crystal & system & method & remark & formation energy E_f of the intact H2 molecule with charge 0 [eV] \\
\hline
interstitial H2 in low-density a-InGaZnO4 (4.75 g/cm³) & mean for sites next to voids, Fermi energy at the conduction band edge, with respect to gaseous H2 & DD-PBE0 & a learned potential made the glass; not checked against measurements & -0.09 \\